First-principles data

DFT (PBE) gives the neutral V_Sc defect (site 1 of 2) in ordered Sc0.75Al0.25N [R-3m] (32-atom supercell, referenced to the pure elements) (remark: doubtful: it includes the strain energy of another functional's geometry) an energy of formation of 9.38 eV.
PET-OMat-S (machine-learned potential) predicts that a neutral Nb vacancy in Ti2NbCN2 [P3m1] (24-atom cell, from the pure elements) has an energy of formation of 2.96 eV.
MACE-MPA-0 (machine-learned potential) predicts that the neutral V_Sr defect in ordered SrHf0.5Ti0.5O3 [I4/m] (40-atom supercell, referenced to the pure elements) has an energy of formation of 7.41 eV.
rev-vdW-DF2 gives the neutral Mo_Se defect in ordered MoSSe0.5Te0.5 [P3m1] (24-atom supercell, referenced to the pure elements) an energy of formation of 4.94 eV.
DFT-LDA predicts that the neutral V_Ge defect (site 10 of 10) in SnGe10Si [Pm] (24-atom supercell, referenced to the pure elements) has an energy of formation of 1.91 eV.
DFT-LDA gives the neutral V_Y defect in YPtCu4 [F-43m] (24-atom supercell, referenced to the pure elements) an energy of formation of 4.37 eV.
rev-vdW-DF2 gives a neutral Nb vacancy (site 5 of 5) in Nb7MoN8 [Pmm2] (32-atom cell, from the pure elements) (remark: doubtful: it includes the strain energy of another functional's geometry) an energy of formation of 2.53 eV.
DFT (PBE) gives a neutral In vacancy (6-fold site) in CuIn5O8 [F-43m] (28-atom cell, from the pure elements) (remark: doubtful) an energy of formation of 4.79 eV.